Simulation summary

At the HSE06 hybrid DFT level, tetragonal ordered Hf0.5Zr0.5Se2 (space group I-4m2) (remark: doubtful: the step to a band edge, which was taken from another method's bands, may not hold here) shows a calculated lowest direct bandgap of 0.666 eV. At the HSE06 hybrid DFT level, a free-standing 2D crystal of rhombohedral SnSb2Te4 (space group R-3m) (2L) shows a calculated lowest direct bandgap of 0.660 eV.